First-principles data

Calculations on the gas-phase reaction NiCl2(NH3) → NiCl2 + NH3 with a collision-limit estimate on r2SCAN-D4//PBE0-D3(BJ) (remark: not checked against measurements) yield a log₁₀ of the upper-bound high-pressure-limit rate coefficient in s⁻¹ at 200 °C of 3.0, a log₁₀ of the upper-bound high-pressure-limit rate coefficient in s⁻¹ at 300 °C of 5.3 and a log₁₀ of the upper-bound high-pressure-limit rate coefficient in s⁻¹ at 400 °C of 6.8.
Calculations on the gas-phase reaction Cu(acac)(PF3) → Cu(acac) + PF3 (acac: acetylacetonato) with a collision-limit estimate on ωB97M(2)//PBE0-D3(BJ) (remark: not checked against measurements) yield a log₁₀ of the upper-bound high-pressure-limit rate coefficient in s⁻¹ at 200 °C of 1.1, a log₁₀ of the upper-bound high-pressure-limit rate coefficient in s⁻¹ at 300 °C of 4.1 and a log₁₀ of the upper-bound high-pressure-limit rate coefficient in s⁻¹ at 400 °C of 6.2.
Calculations on the gas-phase reaction [InMe2(OiPr)]2 → 2 InMe2(OiPr) with a collision-limit estimate on r2SCAN-D4//PBE0-D3(BJ) (remark: not checked against measurements) yield a log₁₀ of the upper-bound high-pressure-limit rate coefficient in s⁻¹ at 200 °C of -2.0 and a log₁₀ of the upper-bound high-pressure-limit rate coefficient in s⁻¹ at 300 °C of 2.1.
With a collision-limit estimate on ωB97M-V//PBE0-D3(BJ), we obtain for the gas-phase reaction Ta(GeH3)Cl4 → TaCl4 + GeH3 (remark: not checked against measurements) a log₁₀ of the upper-bound high-pressure-limit rate coefficient in s⁻¹ at 200 °C of 0.3.
Calculations on the gas-phase reaction CrBr4 → CrBr3 + Br with a collision-limit estimate on CCSD(T)//PBE0-D3(BJ) (remark: not checked against measurements; the program warned about an electronic state) yield a log₁₀ of the upper-bound high-pressure-limit rate coefficient in s⁻¹ at 200 °C of -2.8, a log₁₀ of the upper-bound high-pressure-limit rate coefficient in s⁻¹ at 300 °C of 0.7 and a log₁₀ of the upper-bound high-pressure-limit rate coefficient in s⁻¹ at 400 °C of 3.2.
Calculations on the gas-phase reaction WOCl4(AsH3) → WOCl4 + AsH3 with a collision-limit estimate on r2SCAN-D4//PBE0-D3(BJ) (remark: not checked against measurements; at the collision or kT/h limit) yield a log₁₀ of the upper-bound high-pressure-limit rate coefficient in s⁻¹ at 200 °C of 13.0.
Calculations on the gas-phase reaction Fe(CO)4(CNMe) → Fe(CO)4 + CNMe (CNMe: methyl isocyanide) with a collision-limit estimate on ωB97M-V//PBE0-D3(BJ) (remark: not checked against measurements; unsure, as CCSD(T) disagrees; a ground state's spin is unsure) yield a log₁₀ of the upper-bound high-pressure-limit rate coefficient in s⁻¹ at 200 °C of 2.0.
With a collision-limit estimate on r2SCAN-D4//PBE0-D3(BJ), we obtain for the gas-phase reaction Ta(SiH3)Cl4 → TaCl4 + SiH3 (remark: not checked against measurements) a log₁₀ of the upper-bound high-pressure-limit rate coefficient in s⁻¹ at 200 °C of -1.4 and a log₁₀ of the upper-bound high-pressure-limit rate coefficient in s⁻¹ at 300 °C of 2.0.